Computed values

Calculations on the neutral C interstitial in AgCu9 (Cmmm) (50-atom cell) with r2SCAN yield a max. displacement of host atoms of 0.201 Å. Calculations on Ga4Te2SeS (Pm) with HSE06+D3 yield a ΔE_mix vs. P2/m Ga2TeS and P2/m Ga2TeSe of 2.832 meV/atom. With r2SCAN+SOC, we obtain for the (010) facet of La4BBrCl4 (C2/m) (8.2 Å film) an electron work function of 2.17 eV. Calculations on Al2PAs (P-6m2) with PBEsol+D3(BJ) yield a DOS within ~0.2 eV of E_F of 0.219 states/eV per atom and a Fermi-surface average of v_F of 5.536 10⁵ m/s. With PBEsol, we obtain for the (001) facet of In2Al (C2/c) (8.9 Å film) a surface formation energy of 0.58 J m⁻². Calculations on 4H-Ag with PBEsol yield a DOS within ~0.4 eV of E_F of 0.278 states/eV per atom. Calculations on the (100) facet of LaCuAuGe2 (I-4m2) (6.4 Å film) with HSE06 (remark: doubtful: it includes the strain energy of another functional's geometry) yield a surface formation energy of 1.28 J m⁻². With HSE06, we obtain for As substituting for Si (site 4 of 4) in CoPd3Si4 (Pm) (1 in 16) (remark: doubtful: it includes the strain energy of another functional's geometry) a ΔE_sub of 0.61 eV. With r2SCAN, we obtain for SnGe3SeTe3 (Pm) a lattice constant a of 7.272 Å, a b lattice parameter of 4.193 Å and a c-axis length of 7.828 Å. Calculations on Ga substituting for Au (14-fold site) in Mg4Au3Cu (R-3m) (1 in 12) with WC (remark: doubtful: it includes the strain energy of another functional's geometry) yield a ΔE_sub of 0.95 eV. Calculations on the (100) facet of IrRhNi2 (I-4m2) (5.4 Å film) with r2SCAN yield an electron work function of 5.17 eV. Calculations on Y2Au2Hg3 (C2/m) with PET-MAD-S 1.6 (machine-learned potential) yield a volume per atom of 22.8 Å^3/atom. With PBEsol, we obtain for Co substituting for Ni in NiHfP2 (P4/nmm) (1 in 8) a DOS within ~0.4 eV of E_F of 0.464 states/eV per atom, a degree of spin polarisation around E_F of -12.17 %, a cell spin magnetic moment of 1.535 Bohr magnetons and a largest atomic spin magnetic moment of 0.742 Bohr magnetons. Calculations on a neutral Ta vacancy in LaTaN2O (Pbcm) (40-atom cell, from the pure elements) with r2SCAN+D3(BJ) yield a formation energy E_f of 13.97 eV. Calculations on a (001) film of Zn3In (about 8 Å thick, with Al for the outermost In) with PBEsol yield an electron work function of 4.18 eV. With PBEsol+SOC, we obtain for O substituting for N (next to 1 Ti and 3 W) in TiWN2 (P3m1) (25% O) a DOS within ~0.4 eV of E_F of 0.528 states/eV per atom. With LAK, we obtain for Cd3HgSSe3 (Amm2) an electron effective mass m* of 0.09 mₑ. With LDA, we obtain for Bi substituting for Te (site 2 of 4) in Mo3VTe8 (Pmm2) (1 in 16) a DOS within ~0.4 eV of E_F of 0.624 states/eV per atom, a cell spin magnetic moment of 0.001 Bohr magnetons and a largest atomic spin magnetic moment of 0.000 Bohr magnetons. Calculations on a neutral Sn vacancy in Ni8Sn2Sb (Immm) (33-atom cell, from the pure elements) with r2SCAN+rVV10 yield a formation energy E_f of 3.45 eV. With PBEsol, we obtain for MgCdZn3Te5 (Cm) an electron effective mass m* of 0.10 mₑ. With HISS, we obtain for the (100) surface of Gd2S3-type Sc2O3 (Pnma) (8.4 Å film) a theoretical electronic band gap of 5.24 eV. Experimentally, bulk Sc2O3 (bixbyite, Ia-3) has a band gap of 6.3 eV. Calculations on CdHg4SeTe4 (P1) with r2SCAN yield an average distance d_avg from Hg to the 4 nearest atoms of 2.817 Å. Calculations on the (100) facet of ZrZn2Sb (I-4m2) (7.9 Å film) with PBEsol yield a DOS within ~0.2 eV of E_F of 0.569 states/eV per atom. With r2SCAN, we obtain for Li substituting for Ge in orthorhombic Cu2GeSe3 (1 in 5) a ΔE_sub of -1.22 eV. Calculations on an atomically thin sheet of Sn3S4Se2 (C2/m) (1 layer) with r2SCAN+D3(BJ) yield an ionization potential (IP) of 6.48 eV. Calculations on the (100) surface of Zr4N5 (I4/m) (3.6 Å film) with HSE06 yield a DOS within ~0.2 eV of E_F of 0.111 states/eV per atom. With PBEsol+DMFT, we obtain for Sr substituting for Ba in Ba3MnN3 (P6_3/m) (1 in 12) a largest long-lived d-shell local moment in the paramagnetic state of 1.553 Bohr magnetons and a largest instantaneous d-shell magnetic moment of 2.193 Bohr magnetons. Calculations on Fe5AgPt3Ni (Pmm2) with PBEsol+DMFT yield a largest long-lived d-shell local moment in the paramagnetic state of 2.567 Bohr magnetons and a largest instantaneous d-shell magnetic moment of 2.780 Bohr magnetons. With HSE06, we obtain for Ca substituting for Sr in orthorhombic SrSnO3 (Pnma) (1 in 8) a theoretical width of the largest electronic gap close to E_F of 3.666 eV and a theoretical electronic gap between occupied and empty levels of 3.666 eV. Experiment gives undoped SrSnO3 (Pnma) a band gap of 4.0 eV (approximate value). With HSE06, we obtain for Ag13In3 (Amm2) (remark: doubtful) a DOS within ~0.4 eV of E_F of 0.228 states/eV per atom. Calculations on Ca4FeO5 (I4/m) with PBEsol yield a magnetic moment per atom of 0.40 μ_B/atom. Calculations on In substituting for Pb in K2H6PbO6 (R-3) (1 in 4) with r2SCAN+rVV10 yield a cell spin magnetic moment of 1 Bohr magnetons and a largest atomic spin magnetic moment of 0.064 Bohr magnetons.